Calculated properties

Formula & Theory & Remark & Result \\
\hline
P2$_{1}$3 RuSi(110)/F$\bar{4}$3m BAs(110) & r2SCAN+rVV10 & - & work of interfacial separation 2.55 J/m2; minimum distance across the interface d$_{min}$ 2.00 Å; interfacial dipole energy 0.437 eV \\
Pm$\bar{3}$m BaZrO$_{3}$(100)/Fd$\bar{3}$m Ge(110), lattice match 4 & r2SCAN+rVV10 & - & work of interfacial separation 0.694 J/m2; minimum distance across the interface d$_{min}$ 1.84 Å; interfacial dipole energy -1.14 eV \\
P$\bar{1}$ Mg$_{2}$V$_{2}$O$_{7}$(001)/P4$_{2}$/mnm TiO$_{2}$(100) & r2SCAN+rVV10 & - & work of interfacial separation 0.836 J/m2; minimum distance across the interface d$_{min}$ 1.94 Å; interfacial dipole energy 0.414 eV \\
P4/nmm LaOF(100)/F$\bar{4}$3m BeS(110) & r2SCAN+rVV10 & - & work of interfacial separation 0.875 J/m2; minimum distance across the interface d$_{min}$ 1.50 Å; interfacial dipole energy -2.12 eV \\
P42/mnm MgF2(101) on P21/c La2Si2O7(001) & r2SCAN+rVV10 & - & work of interfacial separation 1.17 J/m2; minimum distance across the interface d$_{min}$ 1.99 Å; interfacial dipole energy 0.981 eV \\
F$\bar{4}$3m GaAs(111)B/R$\bar{3}$m Bi$_{2}$Se$_{3}$(0001) & r2SCAN+rVV10 & - & work of interfacial separation 0.221 J/m2; minimum distance across the interface d$_{min}$ 2.55 Å; interfacial dipole energy 0.336 eV \\
C2/c NdNbO$_{4}$(010)/P4$_{2}$/mnm TiO$_{2}$(100) & r2SCAN+rVV10 & - & work of interfacial separation 0.647 J/m2; minimum distance across the interface d$_{min}$ 1.96 Å; interfacial dipole energy -0.684 eV \\
Pnma NiGe(001) on P2/c GdTaO4(001), fit 2 & r2SCAN+rVV10 & this method failed a lab check: work of separation & work of interfacial separation 0.839 J/m2 \\
Fd-3m ScNi2(110) on Fm-3m Cu(110), fit 3 & r2SCAN+rVV10 & - & work of interfacial separation 4.15 J/m2; minimum distance across the interface d$_{min}$ 2.40 Å; CPD -0.356 eV \\
Fm$\bar{3}$m NbN(100)/Fm$\bar{3}$m Au(100), lattice match 2 & r2SCAN+rVV10 & - & work of interfacial separation 2.02 J/m2; minimum distance across the interface d$_{min}$ 2.67 Å; CPD -2.25 eV \\
P4$_{2}$/mbc PdSe(100)/Pnma MoO$_{3}$(100) & r2SCAN+rVV10 & - & work of interfacial separation 0.497 J/m2; minimum distance across the interface d$_{min}$ 2.12 Å; interfacial dipole energy -1.21 eV \\
Pnma Co$_{2}$Si(001)/R$\bar{3}$m B$_{6}$As(10$\bar{1}$1) & r2SCAN+rVV10 & this method failed a lab check: work of separation & work of interfacial separation 3.01 J/m2 \\
F-43m CdTe(110) on F-43m ScPtSb(110) & r2SCAN+rVV10 & - & work of interfacial separation 1.40 J/m2; minimum distance across the interface d$_{min}$ 2.78 Å; interfacial dipole energy -0.176 eV \\
Pm$\bar{3}$m PrB$_{6}$(111)/P3$_{1}$21 AlPO$_{4}$(0001) & r2SCAN+rVV10 & this method failed a lab check: work of separation & work of interfacial separation 0.962 J/m2 \\
F$\bar{4}$3m LiZnP(110)/R32 Ga$_{7}$Te$_{10}$(01$\bar{1}$2) & r2SCAN+rVV10 & - & work of interfacial separation 0.590 J/m2; minimum distance across the interface d$_{min}$ 2.38 Å; interfacial dipole energy -1.23 eV \\
Cmmm BiTi$_{8}$O$_{7}$(010)/Pnnm RuP$_{2}$(010) & r2SCAN+rVV10 & this method failed a lab check: work of separation & work of interfacial separation 1.80 J/m2 \\